compound, space group, case, method, remark, result, observed
LiAu9, Pmmm, -, PBEsol, -, density 17.71 g/cm³; mean distance to the nearest neighbour 2.829 Å; lattice constant a 2.882 Å; lattice constant b 3.968 Å; lattice constant c 14.59 Å; mean distance from the Au site to its 12 nearest neighbours 2.874 Å, -
Ti2Nb3Ru5, P4/mmm, -, vdW-DF3-opt1, -, formation energy -0.4 eV per atom, -
Ga2PdCo2IrMn2, P-4m2, -, r2SCAN, -, net magnetic moment 1.2 μB per atom, -
TeSO4, C2/c, at 8 gigapascals, r2SCAN+D3(BJ), doubtful, hole mass (harmonic mean over directions) 1.736 m_e, -
TaPd2Au, I4/mmm, -, PET-OMat-S (machine-learned potential), -, bulk modulus 198 GPa, -
In2MgS4, I422, at 4 gigapascals, HSE06, -, calculated smallest direct gap 1.600 eV; median energy of the optical transitions 5.950 eV, -
CHN5Te3, Cc, -, rVV10, -, volume 18 Å³ per atom, -
cubic Si3N4, -, "+1.6% strain along [110], no Poisson relaxation", PBEsol, -, mean electron effective mass 0.38 electron masses, "Si3N4 (amorphous): electron mass = 0.5 m_e (film, approximate value)"